| Crystal | Symmetry | System | Method | Remark | Result |
|---|---|---|---|---|---|
| ScAlIn2O6 | R3, No. 146 | under biaxial strain of +2.4% in the (10-10) plane, other dimensions fixed | r2SCAN | - | strain energy 15.27 meV/atom; average in-plane normal stress (+ tensile, − compressive) 9.092 GPa |
| cubic BaTiO3 | Pm-3m, No. 221 | uniaxial strain ∥ [110]: -2.4% | rigid-ion Morse (force field) | - | strain energy 5.681 meV/atom; uniaxial stress (tension positive) -6.023 GPa |
| RhCuAl4 | I422, No. 97 | uniaxial strain ∥ [110]: -1% | MACE-MPA-0 (machine-learned potential) | - | strain energy 0.822 meV/atom; uniaxial stress (tension positive) -1.716 GPa |
| ordered Ga0.5Al0.5P | R3m, No. 160 | under biaxial strain of +3.6% in the (0001) plane | r2SCAN+D4 | - | strain energy 31.76 meV/atom; average in-plane normal stress (+ tensile, − compressive) 6.608 GPa |
| Pd2Ni2GeSi3 | Pm | +1.5% biaxial strain in the (001) plane | MACE-MPA-0 (machine-learned potential) | - | strain energy 3.548 meV/atom; average in-plane normal stress (+ tensile, − compressive) 2.661 GPa |
| ordered Ta0.5Nb0.5P2 | Cm, No. 8 | ε = +3.6% along [100], all other strain components zero | PET-MAD-S 1.6 (machine-learned potential) | - | strain energy 18.31 meV/atom; uniaxial stress (tension positive) 9.809 GPa |
| GeSi5C5Sn | P3m1, No. 156 | under biaxial strain of -1% in the (0001) plane | PET-OMat-S (machine-learned potential) | - | strain energy 2.260 meV/atom; average in-plane normal stress (+ tensile, − compressive) -2.747 GPa |
| NbNi3 | Pmmn | +1.5% biaxial strain in the (001) plane, other dimensions held | PET-MAD-S 1.6 (machine-learned potential) | - | strain energy 8.000 meV/atom; average in-plane normal stress (+ tensile, − compressive) 6.908 GPa |
| Ga2PAs | P3m1 | -1.5% biaxial strain in the (0001) plane | PET-OMAD-S (machine-learned potential) | - | strain energy 5.336 meV/atom; average in-plane normal stress (+ tensile, − compressive) -2.713 GPa |
| hcp Fe | P63/mmc, No. 194 | uniaxial strain ∥ [11-20]: +3% | PET-OMAD-S (machine-learned potential) | - | strain energy 11.30 meV/atom; uniaxial stress (tension positive) 11.84 GPa |
| CdZnGa4O8 | F-43m, No. 216 | uniaxial strain ∥ [001]: +2% | PBEsol | - | strain energy 1.305 meV/atom; uniaxial stress (tension positive) 2.190 GPa |
| V2WMoS8 | Pmm2, No. 25 | under biaxial strain of +3% in the (010) plane | PBE+D3(BJ) | - | strain energy 21.37 meV/atom; average in-plane normal stress (+ tensile, − compressive) 6.728 GPa |
| ordered Ge0.9Si0.1 | I-4m2, No. 119 | +1.12% shear deformation between [001] and [110] | LDA | - | strain energy 0.561 meV/atom; shearing stress (τ) 0.730 GPa |
| ordered W0.75Mo0.25 | R-3m, No. 166 | under biaxial strain of +1.2% in the (11-20) plane | EAM (force field) | - | strain energy 7.303 meV/atom; average in-plane normal stress (+ tensile, − compressive) 5.998 GPa |
| Cd2SSe | P4/mmm | +1.6% uniaxial strain along [001], other dimensions held | MACE-MPA-0 (machine-learned potential) | - | strain energy 1.813 meV/atom; uniaxial stress (tension positive) 1.559 GPa |
| HfZrO4 | Cmmm | +1.6% uniaxial strain along [001] | PET-OMat-S (machine-learned potential) | - | strain energy 3.639 meV/atom; uniaxial stress (tension positive) 5.536 GPa |
| MoSeTe | P3m1 | +3% shear strain between [11-20] and [0001] | rev-vdW-DF2 | - | strain energy 1.140 meV/atom; shearing stress (τ) 0.491 GPa |
| hexagonal-diamond Ge | - | under biaxial strain of +1.2% in the (0001) plane | LDA | - | strain energy 3.455 meV/atom; average in-plane normal stress (+ tensile, − compressive) 2.087 GPa |
| Bi2RuFeO6 | R3, No. 146 | uniaxial strain ∥ [0001]: -1.6% | MACE-MPA-0 (machine-learned potential) | - | strain energy 0.942 meV/atom; uniaxial stress (tension positive) -1.439 GPa |
| ordered Hf0.5Zr0.5Se2 | C2/m, No. 12 | +2.25% shear deformation between [010] and [001] | PET-OMat-S+D3(BJ) (machine-learned potential) | - | strain energy 1.748 meV/atom; shearing stress (τ) 1.017 GPa |
| zinc-blende ZnS | F-43m, No. 216 | under biaxial strain of -2.4% in the (001) plane | PBEsol | - | strain energy 7.144 meV/atom; average in-plane normal stress (+ tensile, − compressive) -2.410 GPa |
| Ga3Al2As4Sb | R3m | +0.8% biaxial strain in the (0001) plane | PBEsol | - | strain energy 1.289 meV/atom; average in-plane normal stress (+ tensile, − compressive) 1.146 GPa |
| C3Si | P3m1, No. 156 | +3.6% shear deformation between [0001] and [1-100] | PET-MAD-S 1.6 (machine-learned potential) | - | strain energy 7.590 meV/atom; shearing stress (τ) 8.249 GPa |
| MgSnGe2Sb4 | Cm, No. 8 | uniaxial strain ∥ [010]: -3% | PBE | doubtful | strain energy 8.261 meV/atom |